Computed values

Formula	Symmetry	Case	Theory	Remark	Result
InCl3	C2/m, #12	-	PET-OMat-S+D3(BJ) (machine-learned potential)	-	shear modulus (Hill average) 8.67 GPa; Young's modulus (Hill average) 21.98 GPa; Poisson's ratio (Hill average) 0.268
LiMnSb	P4/nmm	Se substituting for Sb, 1 in 8	r2SCAN	-	lattice constant a 4.478 Å; lattice constant c 6.568 Å; mean distance from the doped site to its 8 nearest neighbours 2.750 Å; change in volume per atom -2.630 %
Pd2Cr5V	P-4m2, #115	-	SevenNet-0 (machine-learned potential)	-	highest zone-centre vibration of the computed cell 248.6 cm⁻¹; energy of mixing from V3Pd and Cr3Pd in the Pm-3n structure -34.36 meV/atom
cubic Hf3N4	-	Ni incorporated on the Hf sublattice, 1-in-12 replacement	r2SCAN	-	substitution energy 7.24 eV
PdCu3Ga3	P63/m	(0001) surface, 8.3 Å film	PBEsol	-	surface energy 1.14 J/m²
Ag8Ni	I4/mmm, #139	-	HSE06	doubtful: it includes the strain energy of another functional's geometry	formation energy 0.10 eV per atom
Pd5Rh (101) surface	P4/mmm, #123	d_slab = 10.6 Å	LDA	-	work function 5.24 eV
Al2Mn	Cmcm, #63	Pb incorporated on the Al sublattice (next to 6 Al and 6 Mn), 1-in-24 replacement	rMS-RPBEl	not the ground state	density of states within about 0.4 eV of the Fermi level 0.467 states/eV per atom; spin polarisation near the Fermi level -30.61 %; net spin moment of the cell 25.34 μB; largest spin moment on one atom 2.476 μB
Pt4Rh3Ru2 (100) surface	C2/m, #12	d_slab = 21.8 Å	BEEF-vdW	-	density of states within about 0.2 eV of the Fermi level 1.437 states/eV per atom
Mg2HgSe3	Cc	Ag substituting for Hg, 1 in 6	TM	doubtful: it includes the strain energy of another functional's geometry	substitution energy 1.31 eV
GeO2	-	(001)-oriented slab, approximately 10 Å thick	HSE06	-	ionization potential 9.68 eV
MnLaSiN	P4/nmm, #129	-	PBEsol+DMFT	-	largest lasting moment of a d shell in the paramagnet 1.962 μB; largest instantaneous moment of a d shell 2.627 μB
VNi2Si3	P-4m2	-	r2SCAN	-	density of states within about 0.4 eV of the Fermi level 0.591 states/eV per atom
NiHfAs2	P4/nmm	(100) surface, 9.5 Å film	PBEsol	-	work function 4.49 eV
NbW4S5Se5	Cm	sheet, 2 layers	r2SCAN+D3(BJ)	-	mean distance to the nearest neighbour 2.444 Å; height between the outermost atoms 9.882 Å; mean spacing of the layers 6.306 Å
Zn2LaMg2	I4/mmm, #139	-	LDA	-	density of states within about 0.2 eV of the Fermi level 0.891 states/eV per atom